Relaxed structures from a DFT study of AlH(CH3)2 adsorbed on Al-terminated θ-CuAl2(001) precovered with 3.8 (Cp) per nm²

They can include metastable forms and reference structures, such as a clean host or a free molecule. Learned potentials proposed many of the starting structures, and made any amorphous part.

A slab (Al81C37Cu30H42), relaxed in rev-vdW-DF2 with the first 60 atoms held:
190
Lattice="13.5152 0 0 0 13.5152 0 0 0 27.5" pbc="T T F"
Al 2.275 0.068 6
Al 5.474 0.428 6
Al 13.447 2.275 6
Al 3.131 2.635 6
Al 7.681 2.771 6
Al 10.88 3.131 6
Al 5.338 4.978 6
Al 8.537 5.338 6
Al 13.087 5.474 6
Al 2.771 5.834 6
Al 10.744 7.681 6
Al 0.428 8.041 6
Al 4.978 8.177 6
Al 8.177 8.537 6
Al 2.635 10.384 6
Al 5.834 10.744 6
Al 10.384 10.88 6
Al 0.068 11.24 6
Al 8.041 13.087 6
Al 11.24 13.447 6
Cu 0 0 7.218
Cu 9.461 1.352 7.218
Cu 5.406 2.703 7.218
Cu 1.352 4.055 7.218
Cu 10.812 5.406 7.218
Cu 6.758 6.758 7.218
Cu 2.703 8.109 7.218
Cu 12.164 9.461 7.218
Cu 8.109 10.812 7.218
Cu 4.055 12.164 7.218
Al 3.987 0.924 8.435
Al 7.186 1.284 8.435
Al 11.736 1.419 8.435
Al 1.419 1.779 8.435
Al 9.393 3.627 8.435
Al 12.591 3.987 8.435
Al 3.627 4.122 8.435
Al 6.826 4.482 8.435
Al 1.284 6.33 8.435
Al 4.482 6.69 8.435
Al 9.033 6.826 8.435
Al 12.232 7.186 8.435
Al 6.69 9.033 8.435
Al 9.889 9.393 8.435
Al 0.924 9.529 8.435
Al 4.122 9.889 8.435
Al 12.096 11.736 8.435
Al 1.779 12.096 8.435
Al 6.33 12.232 8.435
Al 9.529 12.591 8.435
Cu 0 0 9.653
Cu 9.461 1.352 9.653
Cu 5.406 2.703 9.653
Cu 1.352 4.055 9.653
Cu 10.812 5.406 9.653
Cu 6.758 6.758 9.653
Cu 2.703 8.109 9.653
Cu 12.164 9.461 9.653
Cu 8.109 10.812 9.653
Cu 4.055 12.164 9.653
Al 8.51 5.268 10.734
Al 5.514 0.411 10.798
Al 13.457 2.252 10.804
Al 3.103 2.562 10.829
Al 10.9 3.097 10.785
Al 5.005 8.258 10.838
Al 2.602 10.415 10.773
Al 10.384 10.895 10.777
Al 2.208 0.047 10.945
Al 7.682 2.735 10.876
Al 5.351 4.961 10.899
Al 13.087 5.49 10.879
Al 2.781 5.822 10.92
Al 10.72 7.695 10.853
Al 0.428 8.015 10.912
Al 8.211 8.542 10.861
Al 5.834 10.783 10.929
Al 0.021 11.276 10.878
Al 11.233 13.429 10.906
Al 8.062 13.079 10.951
Cu 6.798 6.759 12.039
Cu 4.01 12.21 12.045
Cu 9.499 1.334 12.051
Cu 5.448 2.692 12.146
Cu 1.323 4.047 12.123
Cu 10.774 5.363 12.086
Cu 12.177 9.483 12.089
Cu 2.73 8.131 12.154
Cu 8.1 10.826 12.164
Cu 13.441 13.436 12.247
Al 12.456 3.829 13.021
Al 0.977 9.739 13.011
Al 4.555 6.723 13.054
Al 12.035 7.201 13.15
Al 6.726 8.984 13.135
Al 4.117 0.886 13.156
Al 9.388 3.533 13.182
Al 3.554 3.907 13.161
Al 8.86 6.323 13.244
Al 9.97 9.637 13.226
Al 7.261 1.31 13.291
Al 6.793 4.484 13.299
Al 1.358 6.314 13.28
Al 3.732 10.122 13.319
Al 6.222 12.215 13.28
Al 0.8 1.932 13.401
Al 9.472 12.583 13.419
Al 11.578 1.209 13.452
Al 1.839 12.285 13.464
Al 12.164 11.521 13.582
C 4.733 5.754 14.848
C 10.018 8.382 14.84
C 3.079 0.903 14.901
C 4.875 10.232 15.001
C 1.883 1.858 15.127
C 3.778 4.587 15.098
C 9.027 7.231 15.053
H 0.202 7.284 15.137
C 11.369 7.698 15.077
C 6.014 9.188 15.084
C 9.283 0.163 15.167
C 8.166 1.238 15.19
C 6.094 5.148 15.195
C 5.657 11.555 15.195
C 10.613 0.95 15.305
H 2.131 2.907 15.32
C 1.068 6.626 15.326
C 2.461 13.06 15.304
H 2.754 4.863 15.366
H 8.015 7.516 15.36
H 5.694 8.187 15.406
H 12.159 8.38 15.412
C 8.86 2.499 15.531
H 6.873 5.854 15.503
C 10.219 2.321 15.635
H 4.478 6.558 15.574
H 3.171 12.294 15.643
H 5.075 12.402 15.582
H 3.867 1.153 15.652
H 9.885 9.134 15.651
C 12.565 11.45 15.739
H 12.854 12.51 15.661
H 8.349 3.42 15.808
H 2.526 8.298 15.85
H 1.102 10.487 15.783
H 7.321 1.008 15.861
H 10.917 3.107 15.935
H 13.513 4.68 15.867
C 9.736 6.282 15.93
C 11.071 6.548 15.937
C 7.032 9.832 15.946
H 4.208 10.098 15.885
H 11.362 0.515 15.984
C 4.47 3.719 16.047
C 6.818 11.171 16.006
H 9.149 12.978 16.007
C 5.791 4.048 16.111
C 2.083 7.341 16.128
C 0.071 10.492 16.131
C 1.101 1.214 16.2
C 0.718 5.448 16.152
C 1.452 13.422 16.31
H 7.854 9.31 16.435
H 9.255 5.453 16.454
H 11.827 5.98 16.479
H 3.994 2.925 16.62
C 11.397 11.111 16.554
H 10.464 11.669 16.569
H 7.436 11.881 16.558
H 6.52 3.548 16.75
H 0.338 1.723 16.793
H 1.06 12.726 17.044
C 13.043 9.604 17.058
C 1.472 5.468 17.296
C 2.31 6.646 17.285
C 11.678 10.004 17.315
H 13.504 8.671 17.391
H 11 9.502 18.005
H 1.461 4.714 18.084
H 3.002 6.932 18.077
H 2.289 10.702 18.128
H 12.794 12.699 18.448
Al 0.841 10.623 18.852
C 13.425 12.323 19.27
H 0.62 13.126 19.529
H 0.962 8.146 19.676
C 0.55 9.089 20.068
H 12.757 12.182 20.136
H 12.996 8.926 20.283
H 1.044 9.28 21.036

A slab (Al81C37Cu30H42), relaxed in rev-vdW-DF2 with the first 60 atoms held:
190
Lattice="13.5152 0 0 0 13.5152 0 0 0 27.5" pbc="T T F"
Al 2.275 0.068 6
Al 5.474 0.428 6
Al 13.447 2.275 6
Al 3.131 2.635 6
Al 7.681 2.771 6
Al 10.88 3.131 6
Al 5.338 4.978 6
Al 8.537 5.338 6
Al 13.087 5.474 6
Al 2.771 5.834 6
Al 10.744 7.681 6
Al 0.428 8.041 6
Al 4.978 8.177 6
Al 8.177 8.537 6
Al 2.635 10.384 6
Al 5.834 10.744 6
Al 10.384 10.88 6
Al 0.068 11.24 6
Al 8.041 13.087 6
Al 11.24 13.447 6
Cu 0 0 7.218
Cu 9.461 1.352 7.218
Cu 5.406 2.703 7.218
Cu 1.352 4.055 7.218
Cu 10.812 5.406 7.218
Cu 6.758 6.758 7.218
Cu 2.703 8.109 7.218
Cu 12.164 9.461 7.218
Cu 8.109 10.812 7.218
Cu 4.055 12.164 7.218
Al 3.987 0.924 8.435
Al 7.186 1.284 8.435
Al 11.736 1.419 8.435
Al 1.419 1.779 8.435
Al 9.393 3.627 8.435
Al 12.591 3.987 8.435
Al 3.627 4.122 8.435
Al 6.826 4.482 8.435
Al 1.284 6.33 8.435
Al 4.482 6.69 8.435
Al 9.033 6.826 8.435
Al 12.232 7.186 8.435
Al 6.69 9.033 8.435
Al 9.889 9.393 8.435
Al 0.924 9.529 8.435
Al 4.122 9.889 8.435
Al 12.096 11.736 8.435
Al 1.779 12.096 8.435
Al 6.33 12.232 8.435
Al 9.529 12.591 8.435
Cu 0 0 9.653
Cu 9.461 1.352 9.653
Cu 5.406 2.703 9.653
Cu 1.352 4.055 9.653
Cu 10.812 5.406 9.653
Cu 6.758 6.758 9.653
Cu 2.703 8.109 9.653
Cu 12.164 9.461 9.653
Cu 8.109 10.812 9.653
Cu 4.055 12.164 9.653
Al 5.48 0.405 10.795
Al 13.459 2.247 10.816
Al 3.078 2.544 10.828
Al 7.676 2.83 10.774
Al 10.911 3.106 10.794
Al 13.088 5.468 10.793
Al 10.703 7.689 10.819
Al 0.441 7.985 10.815
Al 5.039 8.263 10.85
Al 8.173 8.566 10.809
Al 2.642 10.397 10.796
Al 0.085 11.227 10.792
Al 8.03 13.085 10.793
Al 5.355 4.979 10.879
Al 8.545 5.393 10.885
Al 2.747 5.811 10.926
Al 10.404 10.857 10.905
Al 11.209 13.407 10.882
Al 2.22 0.023 10.968
Al 5.894 10.78 10.98
Cu 9.427 1.363 12.052
Cu 5.343 2.708 12.112
Cu 1.321 4.066 12.143
Cu 10.759 5.409 12.111
Cu 6.853 6.777 12.114
Cu 2.746 8.077 12.13
Cu 12.2 9.399 12.075
Cu 4.059 12.161 12.086
Cu 8.207 10.864 12.239
Cu 13.419 13.448 12.224
Al 7.061 1.249 13.017
Al 9.277 3.606 13.006
Al 12.496 3.92 13.004
Al 4.536 6.615 12.973
Al 12.316 7.085 13.021
Al 1.048 9.614 12.979
Al 4.031 0.86 13.186
Al 3.517 3.917 13.188
Al 6.796 4.453 13.228
Al 4.06 9.916 13.173
Al 11.553 1.378 13.284
Al 10.052 9.31 13.274
Al 0.802 1.946 13.414
Al 1.361 6.351 13.429
Al 7.333 8.813 13.408
Al 12.547 11.418 13.394
Al 1.835 12.148 13.408
Al 6.271 12.176 13.405
Al 9.017 12.939 13.442
Al 9.144 6.69 13.58
C 4.61 5.578 14.78
C 5.068 9.992 14.942
C 2.994 0.774 14.957
C 5.997 5.1 15.112
C 6.275 9.035 15.148
C 1.776 1.704 15.195
C 3.728 4.408 15.18
H 8.658 5.008 15.204
H 0.623 7.558 15.205
C 5.704 11.385 15.203
C 2.387 12.892 15.243
H 11.324 5.117 15.341
H 6.741 5.869 15.326
H 9.65 10.746 15.325
C 10.936 0.768 15.435
H 4.306 6.467 15.385
C 10.646 10.309 15.388
C 11.921 11.05 15.391
H 2.019 2.725 15.51
H 2.699 4.63 15.482
C 1.319 6.753 15.499
H 5.989 8.022 15.471
C 9.686 13.496 15.469
H 11.94 0.354 15.556
C 9.208 5.898 15.565
H 3.105 12.146 15.615
H 5.003 12.125 15.617
H 3.762 0.986 15.735
H 4.323 9.789 15.745
C 10.612 2.086 15.807
H 11.945 12.067 15.791
C 8.661 0.916 15.873
H 11.321 2.904 15.926
H 13.376 5.044 15.886
C 10.893 9.019 15.861
C 12.892 10.104 15.92
H 9.696 12.499 15.916
C 9.219 2.184 16.026
C 4.534 3.57 16.041
C 5.843 3.973 16.012
C 10.59 5.605 15.98
H 10.139 8.251 16.02
H 7.617 0.657 16.052
C 0.924 0.96 16.148
C 7.155 9.765 16.097
H 0.427 10.33 16.107
C 6.841 11.097 16.104
C 0.714 5.627 16.231
H 2.983 8.131 16.192
C 12.275 8.891 16.167
C 1.269 13.164 16.173
H 8.704 3.092 16.328
C 2.393 7.232 16.375
H 4.147 2.737 16.627
H 6.657 3.502 16.562
H 12.736 8 16.583
H 8.03 9.317 16.576
H 7.423 11.867 16.617
H 0.117 1.42 16.722
C 8.606 6.535 16.749
H 7.569 6.846 16.847
H 0.795 12.403 16.794
C 10.787 6.054 17.262
C 1.429 5.418 17.386
C 2.458 6.424 17.485
C 9.554 6.629 17.739
H 5.145 7.867 17.678
H 11.72 6.004 17.822
H 1.26 4.62 18.109
H 4.826 11.216 18.168
H 3.167 6.52 18.306
Al 6.087 10.226 18.358
C 5.657 8.299 18.553
H 9.405 7.073 18.723
H 6.546 7.682 18.76
H 8.613 10.364 18.97
H 7.88 11.975 19.135
C 7.701 10.898 19.289
H 4.973 8.173 19.411
H 7.62 10.747 20.378

A slab (Al81C37Cu30H42), relaxed in rev-vdW-DF2 with the first 60 atoms held:
190
Lattice="13.5152 0 0 0 13.5152 0 0 0 27.5" pbc="T T F"
Al 2.275 0.068 6
Al 5.474 0.428 6
Al 13.447 2.275 6
Al 3.131 2.635 6
Al 7.681 2.771 6
Al 10.88 3.131 6
Al 5.338 4.978 6
Al 8.537 5.338 6
Al 13.087 5.474 6
Al 2.771 5.834 6
Al 10.744 7.681 6
Al 0.428 8.041 6
Al 4.978 8.177 6
Al 8.177 8.537 6
Al 2.635 10.384 6
Al 5.834 10.744 6
Al 10.384 10.88 6
Al 0.068 11.24 6
Al 8.041 13.087 6
Al 11.24 13.447 6
Cu 0 0 7.218
Cu 9.461 1.352 7.218
Cu 5.406 2.703 7.218
Cu 1.352 4.055 7.218
Cu 10.812 5.406 7.218
Cu 6.758 6.758 7.218
Cu 2.703 8.109 7.218
Cu 12.164 9.461 7.218
Cu 8.109 10.812 7.218
Cu 4.055 12.164 7.218
Al 3.987 0.924 8.435
Al 7.186 1.284 8.435
Al 11.736 1.419 8.435
Al 1.419 1.779 8.435
Al 9.393 3.627 8.435
Al 12.591 3.987 8.435
Al 3.627 4.122 8.435
Al 6.826 4.482 8.435
Al 1.284 6.33 8.435
Al 4.482 6.69 8.435
Al 9.033 6.826 8.435
Al 12.232 7.186 8.435
Al 6.69 9.033 8.435
Al 9.889 9.393 8.435
Al 0.924 9.529 8.435
Al 4.122 9.889 8.435
Al 12.096 11.736 8.435
Al 1.779 12.096 8.435
Al 6.33 12.232 8.435
Al 9.529 12.591 8.435
Cu 0 0 9.653
Cu 9.461 1.352 9.653
Cu 5.406 2.703 9.653
Cu 1.352 4.055 9.653
Cu 10.812 5.406 9.653
Cu 6.758 6.758 9.653
Cu 2.703 8.109 9.653
Cu 12.164 9.461 9.653
Cu 8.109 10.812 9.653
Cu 4.055 12.164 9.653
Al 2.283 0.058 10.832
Al 7.662 2.819 10.779
Al 10.99 3.119 10.83
Al 5.28 4.99 10.763
Al 13.067 5.446 10.805
Al 10.7 7.704 10.802
Al 0.447 7.99 10.834
Al 8.175 8.554 10.79
Al 2.673 10.399 10.779
Al 10.436 10.926 10.794
Al 0.12 11.212 10.759
Al 8.028 13.064 10.809
Al 11.336 0.045 10.889
Al 5.46 0.408 10.854
Al 0.008 2.216 10.95
Al 3.083 2.638 10.908
Al 8.557 5.43 10.86
Al 2.729 5.843 10.855
Al 5.019 8.242 10.886
Al 5.889 10.768 10.956
Cu 9.465 1.389 12.098
Cu 10.794 5.466 12.133
Cu 6.796 6.798 12.128
Cu 2.758 8.111 12.119
Cu 12.205 9.492 12.083
Cu 4.069 12.168 12.111
Cu 0.123 13.358 12.141
Cu 5.34 2.687 12.189
Cu 1.319 4.086 12.199
Cu 8.234 10.787 12.161
Al 9.214 3.674 12.896
Al 1.084 9.762 12.943
Al 9.797 12.558 12.933
Al 7.164 1.096 12.967
Al 4.463 6.46 12.985
Al 3.801 0.873 13.082
Al 6.736 4.535 13.083
Al 12.371 7.277 13.051
Al 4.13 9.936 13.157
Al 1.278 1.778 13.337
H 12.162 2.182 13.314
Al 10.072 9.298 13.306
Al 3.504 4.008 13.36
Al 12.835 4.737 13.437
Al 7.391 8.824 13.411
Al 12.354 11.603 13.381
Al 6.416 12.117 13.358
Al 1.559 6.412 13.526
Al 9.003 6.571 13.601
Al 1.931 12.238 13.618
C 12.152 2.238 14.429
Al 10.33 1.279 14.457
H 4.406 0.927 14.705
Al 5.223 2.454 14.783
C 5.184 10.032 14.92
C 12.049 3.641 15.007
C 13.377 1.678 15.081
H 11.066 4.12 15.082
H 0.021 0.598 15.16
H 9.016 4.694 15.229
H 1.398 8.074 15.193
C 6.329 9.03 15.154
C 5.884 11.382 15.208
H 3.586 12.358 15.307
H 2.5 4.116 15.352
H 4.04 7.766 15.391
H 6.038 8.003 15.412
C 3.482 3.61 15.45
C 1.868 7.122 15.498
C 12.144 11.101 15.519
C 8.887 5.735 15.567
C 10.659 9.334 15.646
C 10.747 10.732 15.553
H 9.9 11.412 15.579
H 5.241 12.19 15.585
C 2.545 12.294 15.649
H 8.286 2.529 15.738
H 4.425 9.87 15.714
C 12.879 9.871 15.709
C 11.994 8.811 15.757
H 0.438 9.827 15.84
H 8.562 13.367 15.797
H 6.628 5.717 15.857
C 3.271 7.207 15.917
H 12.253 7.769 15.923
H 9.758 8.769 15.868
H 12.511 12.066 15.889
H 3.225 2.699 16.015
H 2.252 0.956 16.137
H 4.064 4.283 16.098
C 7.221 9.704 16.114
C 6.981 11.041 16.126
C 9.306 0.553 16.176
C 9.126 2.004 16.184
C 0.146 2.51 16.22
C 12.877 3.634 16.192
C 7.609 5.993 16.248
H 2.478 10.095 16.247
H 10.982 6.122 16.348
C 2.084 13.441 16.433
C 9.909 6.216 16.505
C 2.219 11.127 16.48
C 5.983 2.328 16.604
H 0.132 6.23 16.633
C 1.203 6.397 16.579
H 6.631 1.452 16.739
H 7.976 9.186 16.704
H 7.513 11.77 16.739
H 6.53 3.221 16.942
H 0.856 2.27 17.008
H 12.856 4.399 16.964
C 10.334 0.267 17.128
C 10.026 2.532 17.133
C 3.427 6.521 17.098
H 5.105 2.199 17.259
H 10.136 3.59 17.367
C 7.86 6.637 17.433
H 10.721 12.793 17.362
C 2.14 6.015 17.508
H 4.363 6.381 17.64
C 9.288 6.777 17.593
C 1.547 11.553 17.598
C 1.455 12.992 17.567
C 10.762 1.472 17.696
H 7.112 6.996 18.14
H 0.979 0.092 18.331
H 11.562 1.575 18.427
H 1.951 5.431 18.409
H 9.783 7.251 18.442
H 1.145 10.912 18.382

A slab (Al81C37Cu30H42), relaxed in rev-vdW-DF2 with the first 60 atoms held:
190
Lattice="13.5152 0 0 0 13.5152 0 0 0 27.5" pbc="T T F"
Al 2.275 0.068 6
Al 5.474 0.428 6
Al 13.447 2.275 6
Al 3.131 2.635 6
Al 7.681 2.771 6
Al 10.88 3.131 6
Al 5.338 4.978 6
Al 8.537 5.338 6
Al 13.087 5.474 6
Al 2.771 5.834 6
Al 10.744 7.681 6
Al 0.428 8.041 6
Al 4.978 8.177 6
Al 8.177 8.537 6
Al 2.635 10.384 6
Al 5.834 10.744 6
Al 10.384 10.88 6
Al 0.068 11.24 6
Al 8.041 13.087 6
Al 11.24 13.447 6
Cu 0 0 7.218
Cu 9.461 1.352 7.218
Cu 5.406 2.703 7.218
Cu 1.352 4.055 7.218
Cu 10.812 5.406 7.218
Cu 6.758 6.758 7.218
Cu 2.703 8.109 7.218
Cu 12.164 9.461 7.218
Cu 8.109 10.812 7.218
Cu 4.055 12.164 7.218
Al 3.987 0.924 8.435
Al 7.186 1.284 8.435
Al 11.736 1.419 8.435
Al 1.419 1.779 8.435
Al 9.393 3.627 8.435
Al 12.591 3.987 8.435
Al 3.627 4.122 8.435
Al 6.826 4.482 8.435
Al 1.284 6.33 8.435
Al 4.482 6.69 8.435
Al 9.033 6.826 8.435
Al 12.232 7.186 8.435
Al 6.69 9.033 8.435
Al 9.889 9.393 8.435
Al 0.924 9.529 8.435
Al 4.122 9.889 8.435
Al 12.096 11.736 8.435
Al 1.779 12.096 8.435
Al 6.33 12.232 8.435
Al 9.529 12.591 8.435
Cu 0 0 9.653
Cu 9.461 1.352 9.653
Cu 5.406 2.703 9.653
Cu 1.352 4.055 9.653
Cu 10.812 5.406 9.653
Cu 6.758 6.758 9.653
Cu 2.703 8.109 9.653
Cu 12.164 9.461 9.653
Cu 8.109 10.812 9.653
Cu 4.055 12.164 9.653
Al 5.478 0.406 10.795
Al 13.457 2.248 10.815
Al 3.076 2.545 10.828
Al 7.675 2.832 10.774
Al 10.909 3.108 10.795
Al 13.086 5.47 10.793
Al 10.701 7.69 10.818
Al 0.44 7.986 10.816
Al 5.038 8.265 10.85
Al 8.172 8.567 10.809
Al 2.641 10.398 10.795
Al 0.084 11.229 10.791
Al 8.028 13.087 10.793
Al 5.354 4.98 10.879
Al 8.543 5.394 10.885
Al 2.745 5.812 10.926
Al 10.403 10.858 10.904
Al 11.208 13.408 10.882
Al 2.219 0.025 10.967
Al 5.892 10.781 10.981
Cu 9.424 1.366 12.052
Cu 5.34 2.711 12.112
Cu 1.317 4.068 12.143
Cu 10.756 5.411 12.112
Cu 6.85 6.779 12.114
Cu 2.743 8.081 12.13
Cu 12.198 9.402 12.075
Cu 4.056 12.163 12.085
Cu 8.205 10.868 12.238
Cu 13.417 13.452 12.223
Al 7.059 1.253 13.017
Al 9.272 3.609 13.007
Al 12.493 3.924 13.005
Al 4.532 6.618 12.973
Al 12.31 7.089 13.021
Al 1.046 9.619 12.978
Al 4.027 0.864 13.185
Al 3.512 3.919 13.188
Al 6.791 4.456 13.232
Al 4.053 9.921 13.175
Al 11.55 1.382 13.285
Al 10.048 9.313 13.272
Al 0.798 1.949 13.414
Al 1.355 6.355 13.426
Al 7.327 8.818 13.406
Al 12.542 11.423 13.391
Al 1.832 12.152 13.408
Al 6.268 12.18 13.403
Al 9.013 12.943 13.443
Al 9.139 6.695 13.579
C 4.603 5.584 14.78
C 5.063 9.997 14.944
C 2.99 0.779 14.957
C 5.989 5.104 15.114
C 6.271 9.041 15.147
C 1.772 1.71 15.194
C 3.719 4.416 15.179
H 8.649 5.018 15.207
H 0.612 7.565 15.2
C 5.7 11.391 15.202
C 2.383 12.897 15.243
H 11.313 5.128 15.349
H 6.733 5.871 15.33
H 9.643 10.759 15.319
C 10.926 0.78 15.437
H 4.301 6.473 15.386
C 10.639 10.321 15.385
C 11.914 11.062 15.388
H 2.014 2.731 15.509
H 2.689 4.639 15.478
C 1.308 6.76 15.495
H 5.986 8.028 15.472
C 9.678 13.506 15.471
H 11.93 0.369 15.563
C 9.198 5.909 15.566
H 5 12.132 15.617
H 3.101 12.152 15.616
H 3.758 0.992 15.734
H 4.32 9.793 15.749
C 10.599 2.099 15.805
H 11.94 12.08 15.785
C 8.65 0.924 15.87
H 11.305 2.919 15.922
H 13.362 5.053 15.882
C 10.884 9.031 15.859
C 12.885 10.116 15.919
H 9.69 12.51 15.921
H 7.606 0.664 16.048
C 9.205 2.194 16.02
C 4.522 3.578 16.043
C 5.832 3.979 16.015
C 10.579 5.619 15.986
H 10.13 8.264 16.018
C 0.92 0.966 16.148
C 7.155 9.772 16.091
H 0.419 10.341 16.106
C 6.84 11.103 16.099
C 0.7 5.635 16.227
H 2.972 8.136 16.19
C 12.267 8.903 16.166
C 1.265 13.17 16.174
H 8.686 3.102 16.319
C 2.38 7.238 16.372
H 4.132 2.747 16.63
H 6.643 3.507 16.569
H 12.727 8.012 16.583
H 8.033 9.325 16.566
H 7.424 11.874 16.609
H 0.114 1.427 16.722
C 8.594 6.551 16.746
H 7.556 6.864 16.841
H 0.791 12.409 16.795
C 10.774 6.073 17.265
C 1.413 5.425 17.383
C 2.443 6.43 17.483
C 9.54 6.65 17.738
H 5.097 7.917 17.669
H 11.706 6.026 17.828
H 1.242 4.628 18.106
H 4.886 11.269 18.2
H 3.152 6.526 18.304
Al 6.117 10.237 18.363
C 5.628 8.323 18.545
H 9.388 7.099 18.72
H 6.498 7.676 18.74
H 8.653 10.28 18.952
H 7.985 11.92 19.108
C 7.765 10.852 19.273
H 4.945 8.21 19.405
H 7.688 10.714 20.364

A slab (Al81C37Cu30H42), relaxed in rev-vdW-DF2 with the first 60 atoms held:
190
Lattice="13.5152 0 0 0 13.5152 0 0 0 27.5" pbc="T T F"
Al 2.275 0.068 6
Al 5.474 0.428 6
Al 13.447 2.275 6
Al 3.131 2.635 6
Al 7.681 2.771 6
Al 10.88 3.131 6
Al 5.338 4.978 6
Al 8.537 5.338 6
Al 13.087 5.474 6
Al 2.771 5.834 6
Al 10.744 7.681 6
Al 0.428 8.041 6
Al 4.978 8.177 6
Al 8.177 8.537 6
Al 2.635 10.384 6
Al 5.834 10.744 6
Al 10.384 10.88 6
Al 0.068 11.24 6
Al 8.041 13.087 6
Al 11.24 13.447 6
Cu 0 0 7.218
Cu 9.461 1.352 7.218
Cu 5.406 2.703 7.218
Cu 1.352 4.055 7.218
Cu 10.812 5.406 7.218
Cu 6.758 6.758 7.218
Cu 2.703 8.109 7.218
Cu 12.164 9.461 7.218
Cu 8.109 10.812 7.218
Cu 4.055 12.164 7.218
Al 3.987 0.924 8.435
Al 7.186 1.284 8.435
Al 11.736 1.42 8.435
Al 1.42 1.779 8.435
Al 9.393 3.627 8.435
Al 12.592 3.987 8.435
Al 3.627 4.122 8.435
Al 6.826 4.482 8.435
Al 1.284 6.33 8.435
Al 4.482 6.69 8.435
Al 9.033 6.826 8.435
Al 12.232 7.186 8.435
Al 6.69 9.033 8.435
Al 9.888 9.393 8.435
Al 0.924 9.529 8.435
Al 4.122 9.888 8.435
Al 12.096 11.736 8.435
Al 1.779 12.096 8.435
Al 6.33 12.232 8.435
Al 9.529 12.592 8.435
Cu 0 0 9.653
Cu 9.461 1.352 9.653
Cu 5.406 2.703 9.653
Cu 1.352 4.055 9.653
Cu 10.812 5.406 9.653
Cu 6.758 6.758 9.653
Cu 2.703 8.109 9.653
Cu 12.164 9.461 9.653
Cu 8.109 10.812 9.653
Cu 4.055 12.164 9.653
Al 5.478 0.405 10.795
Al 13.457 2.249 10.814
Al 3.075 2.548 10.828
Al 7.674 2.832 10.775
Al 10.907 3.107 10.794
Al 13.086 5.467 10.79
Al 10.704 7.685 10.818
Al 0.44 7.982 10.812
Al 8.172 8.564 10.811
Al 2.642 10.4 10.794
Al 0.082 11.228 10.787
Al 8.028 13.084 10.794
Al 5.35 4.979 10.877
Al 8.542 5.393 10.885
Al 2.743 5.813 10.925
Al 5.041 8.264 10.855
Al 10.404 10.86 10.905
Al 11.205 13.409 10.882
Al 2.218 0.027 10.964
Al 5.89 10.784 10.979
Cu 9.422 1.363 12.053
Cu 5.336 2.71 12.111
Cu 1.315 4.072 12.147
Cu 10.755 5.409 12.114
Cu 6.843 6.775 12.115
Cu 2.75 8.085 12.129
Cu 12.198 9.393 12.076
Cu 4.054 12.166 12.085
Cu 8.199 10.864 12.241
Cu 13.411 13.45 12.223
Al 7.054 1.249 13.014
Al 9.271 3.605 13.006
Al 12.488 3.917 13.002
Al 4.526 6.608 12.971
Al 12.331 7.073 13.019
Al 1.047 9.623 12.966
Al 4.02 0.865 13.181
Al 3.507 3.913 13.196
Al 6.787 4.452 13.23
Al 10.024 9.262 13.223
Al 4.049 9.932 13.184
Al 11.544 1.374 13.292
Al 0.793 1.948 13.414
Al 1.371 6.369 13.442
Al 7.298 8.823 13.412
Al 12.533 11.416 13.384
Al 1.824 12.155 13.402
Al 6.263 12.174 13.421
Al 9.007 12.939 13.445
Al 9.109 6.675 13.575
C 4.598 5.571 14.776
C 2.984 0.779 14.953
C 5.051 10.007 14.962
C 5.987 5.088 15.104
C 1.765 1.706 15.195
C 3.711 4.405 15.181
H 8.617 5.009 15.212
H 0.693 7.651 15.199
C 6.248 9.046 15.169
C 5.694 11.391 15.239
C 2.378 12.897 15.236
H 11.28 5.097 15.315
H 6.723 5.862 15.33
H 9.63 10.753 15.286
C 10.927 0.767 15.441
H 4.303 6.461 15.381
C 10.625 10.32 15.392
C 11.901 11.051 15.393
H 2.004 2.728 15.51
H 2.687 4.637 15.49
C 1.345 6.819 15.515
H 5.963 8.028 15.477
C 9.676 13.498 15.47
H 11.93 0.353 15.572
C 9.176 5.895 15.567
H 3.097 12.147 15.595
H 4.998 12.148 15.632
H 3.754 0.994 15.729
C 10.604 2.087 15.81
C 10.849 9.028 15.849
H 4.299 9.799 15.759
H 11.932 12.074 15.772
C 8.651 0.92 15.865
H 11.315 2.903 15.933
H 13.333 5.167 15.871
C 12.868 10.103 15.934
H 9.675 12.5 15.914
H 7.606 0.661 16.039
C 9.211 2.188 16.02
C 5.827 3.968 16.016
C 10.561 5.594 15.964
H 10.087 8.268 16.006
C 0.915 0.956 16.145
C 4.518 3.571 16.05
C 7.141 9.769 16.108
H 0.414 10.304 16.067
C 6.833 11.09 16.135
C 0.692 5.708 16.227
H 3.053 8.124 16.236
C 12.233 8.888 16.181
C 1.26 13.16 16.167
H 8.695 3.097 16.318
C 2.43 7.244 16.401
H 12.694 7.968 16.531
H 4.127 2.744 16.643
H 6.64 3.495 16.567
H 7.969 9.298 16.641
H 0.108 1.413 16.723
H 7.366 11.842 16.721
C 8.594 6.534 16.76
H 0.793 12.4 16.798
H 7.56 6.855 16.869
C 10.779 6.04 17.242
C 1.398 5.448 17.379
C 2.462 6.413 17.497
C 9.557 6.622 17.737
H 11.719 5.984 17.79
H 10.356 11.689 18.048
H 1.195 4.645 18.087
H 3.17 6.468 18.324
H 9.753 10.065 18.469
H 0.038 11.183 18.466
Al 12.366 10.101 18.591
H 9.425 7.067 18.723
C 10.528 10.814 18.696
H 0.171 7.882 18.933
C 12.84 8.384 19.43
H 12.001 7.674 19.473
H 10.349 11.156 19.731
H 13.157 8.575 20.47
